PdSnSe3 (C2/m) by r2SCAN + spin-orbit coupling (remark: The undoped crystal's own electrons and holes change the coefficient by 10 μV/K or more up to 10¹⁹ per cm³ at 900 K, and the second set's often at heavier doping and lower temperature too. Those values hang on the gap, and on giving electrons and holes the same relaxation time. r2SCAN usually makes a gap too narrow. HSE06 gives these bands a gap of 1.42 eV) => intrinsic carrier density at 600 K 2e+16 cm⁻³, intrinsic carrier density at 900 K 6.4e+17 cm⁻³
tetragonal TlInSe2 (I4/mcm) by r2SCAN + spin-orbit coupling (remark: The undoped crystal's own electrons and holes change the coefficient by 10 μV/K or more up to 10¹⁸ per cm³ at 900 K, and the second set's often at heavier doping and lower temperature too. Those values hang on the gap, and on giving electrons and holes the same relaxation time. r2SCAN usually makes a gap too narrow. HSE06 gives these bands a gap of 0.89 eV) => intrinsic carrier density at 600 K 2.5e+16 cm⁻³, intrinsic carrier density at 900 K 5e+17 cm⁻³
Ba2WS5 (I4mm) by r2SCAN + spin-orbit coupling (remark: The undoped crystal's own electrons and holes change the coefficient by 10 μV/K or more up to 10¹⁸ per cm³ at 600 K and up to 10¹⁹ at 900 K, and the second set's often at heavier doping and lower temperature too. Those values hang on the gap, and on giving electrons and holes the same relaxation time. r2SCAN usually makes a gap too narrow. HSE06 gives these bands a gap of 1.20 eV) => intrinsic carrier density at 600 K 1.3e+17 cm⁻³, intrinsic carrier density at 900 K 2.4e+18 cm⁻³
trigonal BiPdSbO<sub>6</sub> (P312) by r2SCAN + spin-orbit coupling (remark: The undoped crystal's own electrons and holes change the coefficient by 10 μV/K or more up to 10¹⁹ per cm³ at 900 K, and the second set's often at heavier doping and lower temperature too. Those values hang on the gap, and on giving electrons and holes the same relaxation time. r2SCAN usually makes a gap too narrow. HSE06 gives these bands a gap of 1.62 eV) => intrinsic carrier density at 600 K 1.4e+16 cm⁻³, intrinsic carrier density at 900 K 5.7e+17 cm⁻³